Q: What does PBE+D3(BJ) give for AlPS2Te2 [C2] (+1.5% biaxial strain parallel to (001))?
A: The out-of-plane strain ε_⊥ for the (001) orientation is -1.969 %.

Task: estimate the DFT (PBEsol) result for LiAgGa2S4 [I-42m] (+1.2% biaxial strain parallel to (001)).
Answer: out-of-plane strain ε_⊥ for the (001) orientation -1.343 %

Task: estimate the DFT (PBE) result for InPS4 [I-4] (+2% biaxial strain parallel to (001)).
Answer: out-of-plane strain ε_⊥ for the (001) orientation -2.030 %

Task: estimate the DFT (PBE) result for ZnLa4HgSe8 [I-4] (+1% biaxial strain parallel to (001)).
Answer: out-of-plane strain ε_⊥ for the (001) orientation -1.015 %

Q: What does DFT (PBEsol) give for Cu2MnGaTe4 [I-4] (+0.8% biaxial strain parallel to (001))?
A: The out-of-plane strain ε_⊥ for the (001) orientation is -1.150 %.

Q: What does rVV10 give for zinc monoxide [P4/mmm] (-1.2% biaxial strain parallel to (001))?
A: The out-of-plane strain ε_⊥ for the (001) orientation is -0.154 %.

Q: What does DFT (PBEsol) give for HfSn3Se8 [I-42m] (+1.5% biaxial strain parallel to (001))?
A: The out-of-plane strain ε_⊥ for the (001) orientation is -1.442 %.

Task: estimate the r2SCAN meta-GGA result for SrZn2Ge2 [I4/mmm] (-1% biaxial strain parallel to (001)).
Answer: out-of-plane strain ε_⊥ for the (001) orientation 0.812 %

Task: estimate the DFT (PBEsol) result for ordered W0.25Mo0.75 [P4/mmm] (-0.75% biaxial strain parallel to (001)).
Answer: out-of-plane strain ε_⊥ for the (001) orientation 0.548 %

Task: estimate the DFT (PBEsol) result for Na2MgZnAs2 [P-4m2] (+2% biaxial strain in the (001) plane).
Answer: out-of-plane strain ε_⊥ for the (001) orientation -1.183 %

Task: estimate the DFT (PBEsol) result for Ti2PdZn [P4/mmm] (-1% biaxial strain parallel to (001)).
Answer: out-of-plane strain ε_⊥ for the (001) orientation 1.568 %

Q: What does DFT (PBEsol) give for rutile titanium(IV) oxide [P4_2/mnm] (-0.75% biaxial strain parallel to (001))?
A: The out-of-plane strain ε_⊥ for the (001) orientation is 0.514 %.

Task: estimate the DFT-LDA result for Fe2Co5 [I4/mmm] (-1% biaxial strain parallel to (001)) (remark: doubtful).
Answer: out-of-plane strain ε_⊥ for the (001) orientation 0.885 %

Q: What does r2SCAN meta-GGA give for Ta2VC3 [I4/mmm] (+1.5% biaxial strain parallel to (001))?
A: The out-of-plane strain ε_⊥ for the (001) orientation is -0.624 %.

Task: estimate the DFT (PBEsol) result for ordered Si0.25Ge0.75 [P-4m2] (+3.6% biaxial strain parallel to (001)).
Answer: out-of-plane strain ε_⊥ for the (001) orientation -3.028 %

Task: estimate the DFT (PBEsol) result for barium aluminum tantalate [P4/mmm] (+1% biaxial strain parallel to (001)).
Answer: out-of-plane strain ε_⊥ for the (001) orientation -0.855 %